DFT results

HfWO$_{5}$ [Pmn2$_{1}$], biaxially strained by -1% in the (010) plane by PBE0@PBE => calculated band gap 3.1 eV